Relaxed structures from a DFT study of O on S's site in Zn4SeS3 (P-43m)

They can include metastable forms and reference structures, such as a clean host or a free molecule. Learned potentials proposed many of the starting structures, and made any amorphous part.

A periodic cell (OS17Se6Zn24), relaxed in r2SCAN:
48
Lattice="-5.4591 -5.4591 5.4591 -5.4591 5.4591 5.4591 -5.4591 0 -10.9182" pbc="T T T"
S -8.133 0.05 -8.187
Zn -6.698 1.565 -7.02
Zn -9.49 -1.366 -6.868
Se -5.464 0.062 -5.519
S -8.137 2.731 -5.502
Se -10.91 -5.4 -5.409
S -8.234 -2.729 -5.428
Se -10.92 -0.052 -5.412
Zn -6.859 -1.37 -4.107
Zn -9.487 1.402 -4.089
Zn -12.312 4.062 -4.062
Zn -9.678 -3.893 -3.91
Zn -12.146 -1.555 -3.905
O -10.914 -2.729 -2.735
S -13.596 -0.061 -2.728
S -8.24 -0.06 -2.742
S -2.728 0.005 -2.734
S -10.917 2.715 -2.734
S -5.477 2.732 -2.723
Zn -9.689 -1.556 -1.561
Zn -6.863 -4.053 -1.416
Zn -14.976 -1.371 -1.36
Zn -4.061 -1.415 -1.416
Zn -12.346 1.398 -1.379
Zn -6.891 1.368 -1.422
Zn -9.522 4.061 -1.404
S -8.24 -2.727 -0.063
Se -10.915 -0.051 -0.054
Se -5.457 0 -0.011
S -8.191 2.72 -0.011
Zn -9.52 -4.047 1.395
Zn -12.345 -1.364 1.404
Zn -6.871 -1.422 1.36
Zn -9.512 1.363 1.373
Zn -4.053 1.405 1.408
Zn -6.857 4.043 1.407
S -5.436 -2.728 2.714
S -8.188 -0.033 2.725
S -13.702 0.051 2.719
S -10.916 2.724 2.684
S -5.458 2.725 2.765
Zn -6.855 -4.048 4.058
Zn -9.504 -1.422 4.092
Zn -6.863 1.363 4.077
S -8.135 -2.726 5.513
Se -10.921 -0.001 5.459
S -8.181 2.723 5.459
Zn -9.484 1.368 6.869

A periodic cell (OS17Se6Zn24, charge +2), relaxed in r2SCAN:
48
Lattice="-5.4591 -5.4591 5.4591 -5.4591 5.4591 5.4591 -5.4591 0 -10.9182" pbc="T T T"
Zn -6.979 -1.352 -9.34
Zn -6.944 1.318 -7.031
Se -5.403 0.098 -5.609
S -8.013 -2.691 -5.544
S -8.141 2.704 -5.514
Se -10.976 -0.135 -5.33
Se -11.274 -4.622 -4.602
Zn -8.937 -4.255 -4.265
Zn -6.698 -1.33 -4.13
Zn -9.523 1.367 -4.121
O -11.673 -3.339 -3.325
S -8.09 0.044 -2.823
S -10.837 2.79 -2.817
S -13.605 -0.019 -2.702
S -2.692 0.006 -2.673
Zn -12.158 1.413 -1.501
Zn -6.746 -4.006 -1.42
Zn -4.025 -1.397 -1.367
Zn -6.796 1.444 -1.414
Zn -9.465 4.063 -1.416
Zn -9.048 -1.073 -1.12
S -8.11 -2.767 0.017
Se -5.511 -0.058 -0.01
Se -10.846 -0.001 -0.049
S -8.146 2.748 -0.018
Zn -12.198 -1.468 1.331
Zn -9.474 -4.092 1.397
Zn -9.446 1.424 1.405
Zn -4.222 1.374 1.4
Zn -6.859 4.108 1.394
Zn -6.814 -1.437 1.483
S -10.867 -2.753 2.681
S -13.46 -0.071 2.744
S -8.154 0.012 2.746
S -10.847 2.767 2.691
S -5.473 -2.821 2.803
S -2.979 -0.053 2.795
S -5.547 2.734 2.799
Zn -3.829 3.79 3.79
Zn -9.6 -1.31 3.984
Zn -7.011 -3.936 4.124
Zn -4.162 -1.49 4.151
Zn -6.872 1.337 4.181
S -8.444 -2.698 5.431
Se -10.904 0.038 5.477
S -8.143 2.774 5.525
Zn -6.998 -1.585 6.83
Zn -9.501 1.401 6.868

A periodic cell (OS17Se6Zn24, charge -2), relaxed in r2SCAN:
48
Lattice="-5.4591 -5.4591 5.4591 -5.4591 5.4591 5.4591 -5.4591 0 -10.9182" pbc="T T T"
Zn -6.816 -1.314 -9.492
S -8.218 0.027 -8.157
Zn -6.907 1.585 -6.939
Zn -9.507 -1.401 -6.797
S -8.041 -2.708 -5.573
Se -5.44 0.104 -5.557
Se -10.966 -0.08 -5.357
S -8.264 2.746 -5.404
Se -10.822 -5.284 -5.268
Zn -6.847 -1.307 -4.126
Zn -9.507 1.383 -4.023
Zn -12.41 -1.467 -3.875
Zn -9.207 -3.742 -3.735
S -8.197 -0.013 -2.744
S -2.701 -0.009 -2.689
S -10.901 2.749 -2.739
S -5.407 2.692 -2.728
O -11.67 -2.394 -2.416
Zn -9.72 -2.1 -2.115
Zn -6.909 -4.025 -1.416
Zn -4.08 -1.406 -1.396
Zn -12.224 1.327 -1.403
Zn -6.899 1.389 -1.447
Zn -9.487 4.085 -1.427
Zn -15.004 -1.287 -1.281
Se -10.789 -0.146 -0.163
S -8.19 -2.716 0.005
Se -5.479 0.008 0.017
S -8.192 2.725 0.016
Zn -12.205 -1.424 1.303
Zn -9.599 1.329 1.318
Zn -9.448 -4.059 1.379
Zn -6.915 -1.4 1.406
Zn -4.084 1.415 1.437
Zn -6.847 4.05 1.412
S -13.49 -0.133 2.719
S -10.916 2.743 2.684
S -5.5 -2.685 2.778
S -8.209 0.035 2.758
S -5.462 2.757 2.808
Zn -9.535 -1.394 4.074
Zn -6.85 1.374 4.131
Zn -6.826 -4.077 4.152
S -8.218 -2.725 5.486
Se -10.915 0.031 5.477
S -8.178 2.772 5.496
Zn -9.556 1.466 6.9
S -8.279 0.086 8.221

A periodic cell (OS17Se6Zn24, charge -1, atomic moments summing to 0.5 μB), relaxed in r2SCAN with forces of up to 0.13 eV/Å left:
48
Lattice="-5.4591 -5.4591 5.4591 -5.4591 5.4591 5.4591 -5.4591 0 -10.9182" pbc="T T T"
Zn -6.85 -1.383 -9.521
S -8.156 0.021 -8.181
Zn -6.714 1.601 -7.058
Zn -9.5 -1.377 -6.854
Se -5.483 0.061 -5.528
S -8.164 2.726 -5.484
Se -10.89 -5.401 -5.404
S -8.21 -2.729 -5.448
Se -10.935 -0.054 -5.405
Zn -6.864 -1.365 -4.106
Zn -9.499 1.4 -4.081
Zn -9.657 -3.862 -3.873
Zn -12.165 -1.589 -3.867
O -10.91 -2.73 -2.735
S -13.617 -0.026 -2.73
S -8.218 -0.03 -2.74
S -2.73 -0.011 -2.735
S -10.918 2.726 -2.735
S -5.459 2.724 -2.744
Zn -9.67 -1.588 -1.594
Zn -6.885 -4.057 -1.415
Zn -14.968 -1.367 -1.365
Zn -4.068 -1.416 -1.407
Zn -12.335 1.398 -1.385
Zn -6.885 1.385 -1.432
Zn -9.526 4.074 -1.405
Se -10.898 -0.052 -0.06
S -8.209 -2.725 -0.027
Se -5.462 0.006 -0.009
S -8.195 2.722 -0.008
Zn -9.515 -4.066 1.375
Zn -12.335 -1.379 1.384
Zn -6.862 -1.421 1.38
Zn -9.531 1.367 1.375
Zn -4.031 1.402 1.405
Zn -6.848 4.041 1.401
S -5.456 -2.736 2.735
S -13.675 0.016 2.714
S -8.189 -0.021 2.726
S -10.925 2.727 2.7
S -5.448 2.723 2.751
Zn -6.862 -4.067 4.076
Zn -9.515 -1.422 4.074
Zn -6.845 1.365 4.08
S -8.163 -2.725 5.477
Se -10.918 0.006 5.457
S -8.179 2.724 5.458
Zn -9.494 1.386 6.881

A periodic cell (OS17Se6Zn24, charge -2), relaxed in r2SCAN with forces of up to 0.17 eV/Å left:
48
Lattice="-5.4591 -5.4591 5.4591 -5.4591 5.4591 5.4591 -5.4591 0 -10.9182" pbc="T T T"
Zn -6.868 1.928 -7.358
Zn -9.607 -1.382 -6.759
Se -5.565 0.166 -5.618
S -8.197 -2.706 -5.414
S -8.288 2.714 -5.389
Se -10.959 -5.37 -5.334
Se -11.065 -0.159 -5.247
Zn -6.851 -1.275 -4.144
Zn -4.103 1.355 -4.113
Zn -9.605 1.369 -4.039
Zn -9.518 -3.919 -3.872
Zn -12.412 -1.84 -3.576
S -5.495 -2.698 -2.767
S -5.485 2.727 -2.77
S -8.187 0.025 -2.716
S -2.759 -0.016 -2.736
S -10.961 2.746 -2.683
O -10.384 -2.771 -2.642
Zn -9.497 -1.542 -1.518
Zn -6.869 -4.055 -1.394
Zn -4.097 -1.397 -1.394
Zn -12.372 1.415 -1.365
Zn -6.869 1.418 -1.401
Zn -9.577 4.128 -1.372
Zn -14.998 -1.329 -1.294
Se -10.917 -0.076 -0.072
S -8.164 -2.739 0.043
Se -5.476 0.02 0.027
S -8.227 2.74 0.005
Zn -12.372 -1.421 1.357
Zn -6.887 -1.373 1.427
Zn -9.581 1.372 1.367
Zn -6.863 4.026 1.432
Zn -1.465 -1.372 1.461
Zn -4.019 1.427 1.472
S -13.619 -0.019 2.75
S -8.222 0.039 2.743
S -5.541 -2.712 2.772
S -2.817 -0.059 2.795
S -5.485 2.727 2.819
Zn -9.568 -1.398 4.027
Zn -6.926 -4.057 4.105
Zn -6.83 1.318 4.178
S -8.296 -2.731 5.395
Se -10.932 0.004 5.485
S -8.214 2.739 5.463
Zn -9.556 1.458 6.91
S -8.283 0.093 8.245

A periodic cell (OS17Se6Zn24, charge -2), relaxed in r2SCAN with forces of up to 0.22 eV/Å left:
48
Lattice="-5.4591 -5.4591 5.4591 -5.4591 5.4591 5.4591 -5.4591 0 -10.9182" pbc="T T T"
Zn -6.898 1.887 -7.372
Zn -9.583 -1.41 -6.785
Se -5.55 0.16 -5.64
Se -10.921 -5.385 -5.363
S -8.157 -2.72 -5.447
S -8.264 2.71 -5.403
Se -11.045 -0.179 -5.283
Zn -6.825 -1.286 -4.166
Zn -9.588 1.354 -4.079
Zn -9.495 -3.915 -3.908
Zn -12.325 -1.876 -3.58
S -2.745 -0.026 -2.763
O -10.383 -2.729 -2.722
S -8.161 0.027 -2.75
S -10.927 2.737 -2.71
Zn -9.473 -1.541 -1.561
Zn -6.846 -4.056 -1.416
Zn -4.073 -1.414 -1.412
Zn -12.334 1.397 -1.395
Zn -6.844 1.409 -1.429
Zn -9.549 4.124 -1.393
Zn -14.965 -1.341 -1.329
Se -10.881 -0.088 -0.092
S -8.15 -2.738 0.008
Se -5.449 0.017 0
S -8.194 2.734 -0.023
Zn -9.544 -4.106 1.317
Zn -12.346 -1.421 1.338
Zn -9.54 1.361 1.341
Zn -6.849 -1.39 1.393
Zn -1.431 -1.384 1.432
Zn -3.981 1.42 1.435
Zn -6.838 4.023 1.408
S -10.92 -2.739 2.666
S -5.517 -2.738 2.747
S -13.602 -0.015 2.724
S -8.189 0.017 2.715
S -10.923 2.746 2.665
S -2.805 -0.09 2.761
S -5.455 2.715 2.784
Zn -9.532 -1.421 4.011
Zn -6.902 -4.082 4.083
Zn -6.808 1.313 4.145
S -8.247 -2.739 5.375
S -8.188 2.723 5.441
Se -10.907 -0.008 5.452
Zn -9.526 1.433 6.889
S -8.238 0.07 8.216

A periodic cell (OS35Se12Zn48), relaxed in r2SCAN:
96
Lattice="5.4591 10.9182 5.4591 5.4591 5.4591 -10.9182 -5.4591 10.9182 -5.4591" pbc="T T T"
Zn 1.226 17.939 -14.82
S 2.665 16.432 -13.652
Zn 4.077 12.294 -12.293
Zn 1.392 14.98 -12.32
Zn 4.04 17.776 -12.327
Zn 4.026 23.2 -12.317
Se -0.001 16.436 -10.973
S 2.674 19.109 -10.969
S 2.794 8.194 -10.856
Se 0.009 10.912 -10.916
Se 5.46 10.874 -10.861
S -2.721 13.648 -10.926
S 2.728 13.643 -10.923
Se 5.454 21.829 -10.915
Se 5.462 5.513 -10.849
Zn -1.385 15.002 -9.552
Zn 1.425 12.287 -9.508
Zn 4.054 14.982 -9.53
Zn 1.411 17.771 -9.52
Zn 4.036 20.422 -9.543
Zn 6.862 23.226 -9.509
Zn 4.234 9.372 -9.363
S 2.793 5.515 -8.186
S -0.006 8.195 -8.185
O 5.46 8.196 -8.19
S -2.737 10.921 -8.165
S 2.785 10.867 -8.195
S 8.134 10.862 -8.181
S -0.01 13.643 -8.191
S 5.453 13.652 -8.192
S 2.733 16.38 -8.183
S 8.192 16.39 -8.178
S 5.466 19.114 -8.185
S 2.725 21.824 -8.196
S 5.453 24.559 -8.192
Zn 4.231 7.016 -7.022
Zn 6.693 9.357 -7.015
Zn 1.402 9.524 -6.86
Zn 4.059 12.307 -6.859
Zn 1.388 14.978 -6.862
Zn 6.852 14.983 -6.863
Zn 4.058 17.787 -6.853
Zn 1.387 20.433 -6.864
Zn 4.06 23.219 -6.867
Zn -1.429 12.331 -6.816
Zn 9.529 17.78 -6.843
Zn 6.897 20.424 -6.824
Se 0.012 5.461 -5.467
S 2.786 8.187 -5.526
Se 0.005 10.92 -5.452
Se 5.469 10.861 -5.517
S 2.734 13.648 -5.465
S 8.179 13.644 -5.467
Se 5.471 16.394 -5.454
S 2.718 19.113 -5.451
S -2.733 8.195 -5.444
S -2.797 13.65 -5.406
Se -0.007 16.38 -5.447
Zn 1.436 6.874 -4.097
Zn 4.055 9.52 -4.075
Zn 1.411 12.319 -4.053
Zn 6.86 12.28 -4.094
Zn -1.416 14.973 -4.066
Zn 4.066 14.985 -4.069
Zn 9.505 14.974 -4.068
Zn 4.052 20.448 -4.052
Zn -1.424 9.554 -4.044
Zn 1.396 17.783 -4.038
Zn 6.875 17.783 -4.047
S 5.488 13.652 -2.755
S 0.003 2.738 -2.728
S -2.72 5.453 -2.72
S 2.738 5.465 -2.738
S 0.002 8.187 -2.737
S 5.454 8.186 -2.738
S 2.744 10.922 -2.73
S -0.006 13.644 -2.735
S 2.732 16.376 -2.724
S -0.019 19.112 -2.7
Zn 1.402 4.077 -1.401
Zn 4.058 6.86 -1.396
Zn 1.397 9.521 -1.406
Zn 4.082 12.33 -1.407
Zn 1.388 14.974 -1.408
Zn 6.895 15.008 -1.413
Zn 4.054 17.784 -1.392
Zn 1.384 20.46 -1.354
S 2.728 8.192 0.006
Se -0.004 10.927 -0.007
Se 5.468 10.924 0.006
S 2.734 13.65 -0.011
Zn 1.409 6.856 1.409
Zn 4.058 9.529 1.404
Zn 1.407 12.321 1.402
Zn 6.871 12.324 1.409
Zn 4.064 14.98 1.391

A periodic cell (OS17Se6Zn24), relaxed in HSE06:
48
Lattice="-5.4591 -5.4591 5.4591 -5.4591 5.4591 5.4591 -5.4591 0 -10.9182" pbc="T T T"
Zn -6.856 -1.395 -9.519
S -8.133 0.056 -8.187
Zn -6.693 1.564 -7.018
Zn -9.486 -1.365 -6.87
Se -5.467 0.055 -5.522
S -8.135 2.73 -5.5
Se -10.909 -5.41 -5.409
S -8.233 -2.73 -5.427
Se -10.919 -0.062 -5.412
Zn -6.861 -1.366 -4.104
Zn -9.494 1.399 -4.094
Zn -9.685 -3.895 -3.914
Zn -12.149 -1.554 -3.904
O -10.912 -2.725 -2.734
S -13.596 -0.055 -2.728
S -8.241 -0.052 -2.743
S -2.727 0.013 -2.733
S -10.915 2.718 -2.733
S -5.477 2.732 -2.723
Zn -9.685 -1.552 -1.562
Zn -6.857 -4.058 -1.411
Zn -14.972 -1.37 -1.362
Zn -4.059 -1.411 -1.418
Zn -12.341 1.397 -1.376
Zn -6.884 1.363 -1.417
Zn -9.518 4.066 -1.405
S -8.24 -2.73 -0.063
Se -10.918 -0.059 -0.057
Se -5.453 -0.007 -0.008
S -8.191 2.716 -0.011
Zn -9.526 -4.052 1.39
Zn -12.347 -1.36 1.406
Zn -6.875 -1.417 1.361
Zn -9.519 1.358 1.368
Zn -4.058 1.404 1.406
Zn -6.861 4.048 1.407
S -5.438 -2.725 2.712
S -8.187 -0.026 2.726
S -13.703 0.06 2.718
S -10.916 2.724 2.684
S -5.46 2.728 2.763
Zn -6.848 -4.051 4.063
Zn -9.502 -1.418 4.089
Zn -6.856 1.361 4.082
S -8.136 -2.727 5.512
Se -10.917 -0.008 5.461
S -8.182 2.721 5.457
Zn -9.488 1.367 6.866

A periodic cell (OS17Se6Zn24, charge -1, net moment 1 μB), relaxed in HSE06:
48
Lattice="-5.4591 -5.4591 5.4591 -5.4591 5.4591 5.4591 -5.4591 0 -10.9182" pbc="T T T"
Zn -6.849 -1.378 -9.517
S -8.165 0.021 -8.178
Zn -6.71 1.606 -7.067
Zn -9.5 -1.378 -6.848
Se -5.489 0.06 -5.523
S -8.167 2.712 -5.482
Se -10.886 -5.403 -5.41
S -8.211 -2.742 -5.446
Se -10.946 -0.06 -5.402
Zn -6.872 -1.366 -4.106
Zn -9.506 1.389 -4.084
Zn -9.661 -3.863 -3.867
Zn -12.168 -1.597 -3.855
O -10.905 -2.729 -2.734
S -13.622 -0.018 -2.738
S -8.212 -0.023 -2.731
S -2.73 -0.007 -2.736
S -10.918 2.72 -2.734
Zn -9.666 -1.59 -1.604
Zn -6.88 -4.052 -1.414
Zn -14.959 -1.368 -1.366
Zn -4.067 -1.414 -1.409
Zn -12.33 1.39 -1.382
Zn -6.877 1.385 -1.422
Zn -9.527 4.08 -1.409
Se -10.887 -0.057 -0.061
S -8.21 -2.718 -0.026
Se -5.457 0.004 -0.002
S -8.195 2.73 -0.008
Zn -9.52 -4.065 1.371
Zn -12.336 -1.381 1.377
Zn -6.864 -1.418 1.381
Zn -9.531 1.364 1.367
Zn -4.035 1.406 1.406
Zn -6.848 4.043 1.403
S -10.921 -2.731 2.716
S -5.457 -2.732 2.734
S -13.665 0.018 2.713
S -8.189 -0.016 2.724
S -10.92 2.728 2.693
S -5.453 2.723 2.758
Zn -6.858 -4.067 4.078
Zn -9.512 -1.42 4.07
Zn -6.845 1.359 4.087
S -8.165 -2.721 5.475
Se -10.921 0.003 5.45
S -8.179 2.729 5.458
Zn -9.501 1.387 6.872

A periodic cell (OS17Se6Zn24, charge -2), relaxed in HSE06:
48
Lattice="-5.4591 -5.4591 5.4591 -5.4591 5.4591 5.4591 -5.4591 0 -10.9182" pbc="T T T"
Zn -6.815 -1.321 -9.493
Zn -6.905 1.587 -6.945
Zn -9.507 -1.398 -6.806
S -8.042 -2.695 -5.572
Se -5.438 0.109 -5.564
Se -10.966 -0.08 -5.354
S -8.259 2.748 -5.404
Se -10.822 -5.277 -5.267
Zn -6.848 -1.3 -4.122
Zn -9.507 1.38 -4.024
Zn -12.407 -1.474 -3.869
Zn -9.222 -3.762 -3.756
S -5.464 -2.714 -2.772
S -8.202 -0.015 -2.736
S -2.696 -0.007 -2.681
S -10.9 2.745 -2.736
S -5.402 2.686 -2.727
O -11.678 -2.391 -2.411
Zn -9.734 -2.103 -2.113
Zn -6.915 -4.023 -1.413
Zn -4.082 -1.407 -1.401
Zn -12.222 1.327 -1.392
Zn -6.904 1.396 -1.443
Zn -9.483 4.083 -1.426
Zn -15.009 -1.292 -1.278
Se -10.764 -0.148 -0.166
S -8.196 -2.713 0.007
Se -5.486 0.011 0.009
S -8.19 2.732 0.026
Zn -12.192 -1.427 1.301
Zn -9.594 1.335 1.33
Zn -9.446 -4.067 1.38
Zn -6.916 -1.404 1.4
Zn -4.089 1.411 1.43
Zn -6.844 4.055 1.42
S -13.487 -0.137 2.717
S -5.497 -2.687 2.774
S -8.205 0.028 2.756
S -2.756 0.024 2.754
S -5.461 2.751 2.809
Zn -9.533 -1.394 4.073
Zn -6.851 1.372 4.133
Zn -6.826 -4.065 4.153
S -8.222 -2.72 5.49
Se -10.918 0.036 5.475
S -8.178 2.775 5.491
Zn -9.554 1.468 6.892
S -8.278 0.082 8.226

A periodic cell (OS17Se6Zn24, charge +2), relaxed in HSE06:
48
Lattice="-5.4591 -5.4591 5.4591 -5.4591 5.4591 5.4591 -5.4591 0 -10.9182" pbc="T T T"
Zn -6.977 -1.352 -9.344
Zn -6.932 1.319 -7.029
Se -5.394 0.106 -5.605
S -8.009 -2.68 -5.549
S -8.135 2.703 -5.513
Se -10.978 -0.124 -5.326
Se -11.289 -4.604 -4.588
Zn -8.937 -4.248 -4.268
Zn -6.689 -1.326 -4.132
Zn -9.517 1.375 -4.119
O -11.665 -3.342 -3.324
S -8.09 0.039 -2.828
S -10.841 2.79 -2.817
S -13.603 -0.026 -2.709
S -2.695 0.004 -2.67
Zn -12.168 1.414 -1.508
Zn -6.733 -4.009 -1.42
Zn -4.033 -1.397 -1.367
Zn -6.804 1.445 -1.417
Zn -9.461 4.061 -1.423
Zn -9.062 -1.089 -1.134
Se -10.852 0.003 -0.055
S -8.106 -2.771 0.01
Se -5.517 -0.05 -0.013
S -8.148 2.749 -0.02
Zn -12.197 -1.469 1.331
Zn -9.469 -4.086 1.4
Zn -9.449 1.421 1.394
Zn -4.22 1.369 1.406
Zn -6.863 4.1 1.4
Zn -6.814 -1.442 1.48
S -10.869 -2.754 2.684
S -13.456 -0.071 2.744
S -8.158 0.008 2.739
S -10.843 2.765 2.686
S -5.477 -2.827 2.803
S -2.974 -0.058 2.8
S -5.551 2.727 2.802
Zn -3.834 3.79 3.792
Zn -9.596 -1.313 3.988
Zn -7.022 -3.931 4.125
Zn -4.171 -1.492 4.154
Zn -6.877 1.333 4.181
S -8.445 -2.697 5.444
Se -10.899 0.037 5.487
S -8.143 2.78 5.523
Zn -6.985 -1.589 6.834
Zn -9.49 1.404 6.873

A periodic cell (OS17Se6Zn24, charge +2), relaxed in DD-RSH-CAM with forces of up to 0.17 eV/Å left:
48
Lattice="-5.4591 -5.4591 5.4591 -5.4591 5.4591 5.4591 -5.4591 0 -10.9182" pbc="T T T"
Zn -6.974 -1.336 -9.348
Zn -6.923 1.337 -7.044
S -7.997 -2.672 -5.556
Se -5.393 0.12 -5.619
S -8.134 2.71 -5.517
Se -10.985 -0.136 -5.316
Se -11.288 -4.586 -4.57
Zn -8.93 -4.244 -4.269
Zn -6.682 -1.316 -4.142
Zn -9.514 1.377 -4.131
O -11.659 -3.348 -3.329
S -8.093 0.039 -2.839
S -10.833 2.8 -2.83
S -13.603 -0.027 -2.701
S -2.691 0.001 -2.662
Zn -12.163 1.422 -1.521
Zn -6.728 -4.01 -1.42
Zn -4.034 -1.402 -1.366
Zn -6.806 1.441 -1.42
Zn -9.458 4.065 -1.426
Zn -9.075 -1.106 -1.152
Se -10.857 0.001 -0.067
S -8.111 -2.781 0.007
Se -5.522 -0.06 -0.013
S -8.152 2.745 -0.024
Zn -12.193 -1.472 1.33
Zn -9.464 -4.097 1.403
Zn -9.451 1.411 1.389
Zn -4.234 1.371 1.408
Zn -6.866 4.098 1.397
Zn -6.813 -1.456 1.48
S -10.864 -2.761 2.684
S -13.447 -0.073 2.746
S -8.153 0.002 2.738
S -10.843 2.764 2.677
S -5.476 -2.838 2.81
S -2.982 -0.048 2.803
S -5.566 2.729 2.812
Zn -3.868 3.816 3.817
Zn -9.599 -1.311 3.989
Zn -7.02 -3.938 4.143
Zn -4.172 -1.494 4.157
Zn -6.88 1.326 4.189
S -8.45 -2.693 5.455
Se -10.896 0.038 5.493
S -8.139 2.785 5.527
Zn -6.976 -1.603 6.855
Zn -9.481 1.405 6.877

A periodic cell (OS17Se6Zn24), relaxed in DD-RSH-CAM:
48
Lattice="-5.4591 -5.4591 5.4591 -5.4591 5.4591 5.4591 -5.4591 0 -10.9182" pbc="T T T"
S -8.118 0.066 -8.179
Zn -6.67 1.59 -7.036
Zn -9.482 -1.36 -6.878
Se -5.474 0.068 -5.53
S -8.125 2.726 -5.504
Se -10.903 -5.399 -5.403
S -8.244 -2.732 -5.419
Se -10.921 -0.072 -5.405
Zn -6.858 -1.364 -4.111
Zn -9.492 1.399 -4.101
Zn -9.708 -3.87 -3.895
Zn -12.126 -1.575 -3.883
O -10.915 -2.726 -2.734
S -13.585 -0.071 -2.731
S -8.252 -0.066 -2.74
S -2.726 0.019 -2.731
S -10.915 2.717 -2.731
S -5.485 2.731 -2.715
Zn -9.708 -1.573 -1.585
Zn -6.853 -4.056 -1.418
Zn -14.973 -1.371 -1.356
Zn -4.06 -1.412 -1.421
Zn -12.347 1.398 -1.371
Zn -6.895 1.352 -1.415
Zn -9.519 4.068 -1.404
S -8.25 -2.727 -0.077
Se -10.915 -0.065 -0.064
Se -5.449 -0.001 -0.006
S -8.193 2.719 -0.009
Zn -6.877 -1.425 1.349
Zn -9.531 -4.049 1.39
Zn -12.352 -1.355 1.412
Zn -1.395 -1.396 1.396
Zn -9.517 1.346 1.363
Zn -4.06 1.408 1.412
Zn -6.86 4.048 1.408
S -5.433 -2.724 2.702
S -8.184 -0.034 2.728
S -13.717 0.072 2.71
S -10.912 2.724 2.674
S -5.466 2.729 2.772
Zn -6.843 -4.043 4.062
Zn -9.501 -1.425 4.097
Zn -6.855 1.35 4.091
S -8.127 -2.72 5.526
Se -10.919 -0.002 5.462
S -8.184 2.724 5.456
Zn -9.477 1.357 6.867

A periodic cell (OS17Se6Zn24, charge -1, net moment 1 μB), relaxed in DD-RSH-CAM with forces of up to 0.12 eV/Å left:
48
Lattice="-5.4591 -5.4591 5.4591 -5.4591 5.4591 5.4591 -5.4591 0 -10.9182" pbc="T T T"
Zn -6.854 -1.383 -9.517
S -8.152 0.022 -8.168
Zn -6.702 1.636 -7.092
Zn -9.499 -1.383 -6.853
Se -5.495 0.071 -5.547
S -8.161 2.712 -5.483
Se -10.884 -5.399 -5.39
S -8.214 -2.74 -5.438
Se -10.943 -0.086 -5.384
Zn -6.865 -1.357 -4.114
Zn -9.507 1.39 -4.085
Zn -9.672 -3.841 -3.852
Zn -12.161 -1.629 -3.829
O -10.895 -2.729 -2.734
S -13.615 -0.031 -2.738
S -8.222 -0.034 -2.732
S -2.729 0.005 -2.735
S -10.917 2.724 -2.731
S -5.459 2.727 -2.739
Zn -9.671 -1.613 -1.623
Zn -6.878 -4.057 -1.422
Zn -14.961 -1.366 -1.358
Zn -4.069 -1.409 -1.416
Zn -12.336 1.393 -1.384
Zn -6.883 1.382 -1.425
Zn -9.523 4.079 -1.408
Se -10.896 -0.073 -0.079
S -8.212 -2.721 -0.035
Se -5.453 0.012 -0.003
S -8.192 2.729 -0.003
Zn -9.527 -4.069 1.363
Zn -12.338 -1.381 1.383
Zn -6.868 -1.412 1.374
Zn -9.538 1.354 1.356
Zn -4.03 1.405 1.417
Zn -6.848 4.049 1.406
S -5.463 -2.731 2.727
S -13.68 0.025 2.703
S -8.187 -0.005 2.726
S -10.92 2.729 2.686
S -5.456 2.727 2.763
Zn -6.852 -4.068 4.086
Zn -9.51 -1.415 4.073
Zn -6.834 1.351 4.1
S -8.164 -2.719 5.481
Se -10.917 0.01 5.456
S -8.183 2.731 5.45
Zn -9.492 1.388 6.877

A periodic cell (OS17Se6Zn24, charge -2), relaxed in DD-RSH-CAM:
48
Lattice="-5.4591 -5.4591 5.4591 -5.4591 5.4591 5.4591 -5.4591 0 -10.9182" pbc="T T T"
Zn -6.815 -1.319 -9.489
S -8.214 0.026 -8.161
Zn -6.889 1.596 -6.957
Zn -9.502 -1.404 -6.806
S -8.039 -2.711 -5.574
Se -5.443 0.109 -5.566
S -8.256 2.737 -5.409
Se -10.816 -5.27 -5.257
Se -10.964 -0.091 -5.35
Zn -6.859 -1.305 -4.12
Zn -9.507 1.374 -4.022
Zn -12.393 -1.486 -3.858
Zn -9.245 -3.765 -3.757
S -8.209 -0.023 -2.723
S -2.691 -0.005 -2.677
S -10.9 2.745 -2.738
S -5.398 2.679 -2.722
O -11.665 -2.389 -2.407
Zn -9.75 -2.074 -2.08
Zn -6.935 -4.017 -1.428
Zn -4.086 -1.407 -1.407
Zn -12.218 1.315 -1.402
Zn -6.909 1.399 -1.439
Zn -9.482 4.083 -1.429
Zn -15.006 -1.292 -1.273
Se -10.754 -0.162 -0.181
S -8.205 -2.702 0.005
Se -5.484 0.015 0.01
S -8.193 2.736 0.032
Zn -12.181 -1.444 1.29
Zn -9.595 1.329 1.325
Zn -9.444 -4.071 1.378
Zn -6.921 -1.395 1.401
Zn -4.089 1.415 1.432
Zn -6.839 4.059 1.42
S -13.488 -0.148 2.698
S -10.925 2.74 2.679
S -5.501 -2.681 2.771
S -8.204 0.039 2.762
S -5.459 2.755 2.814
Zn -9.536 -1.388 4.075
Zn -6.845 1.373 4.141
Zn -6.823 -4.06 4.156
S -8.221 -2.714 5.491
Se -10.927 0.049 5.469
S -8.177 2.783 5.489
Zn -9.555 1.474 6.888
S -8.281 0.075 8.217
